Simulation summary

InAgCa2, film with its surfaces parallel to the (100) planes, parent-cubic {110} orientation, with a thickness of about 10 Å
functional: DFT-PBEsol
remark: doubtful
density of states within about 0.2 eV of the Fermi energy: 0.706 states/eV per atom

In6Se5S in P3m1, substitutional Cd impurity at the In site (site 2 of 6), 1 out of 18
functional: rVV10
remark: doubtful
total spin moment per cell: 0.248 Bohr magnetons
maximum spin magnetic moment on a single atom: 0.022 Bohr magnetons

MoW3S2Se6 in P-6m2, substitutional As impurity at the S site, 1 out of 6
functional: HSE06+D3(BJ)
remark: doubtful
total spin moment per cell: 0.500 Bohr magnetons
maximum spin magnetic moment on a single atom: 0.095 Bohr magnetons

CrMn2Ni in P4/mmm, (110) surface, 8.2 Å film
functional: MEAM (force field)
E_surf: 1.51 J/m^2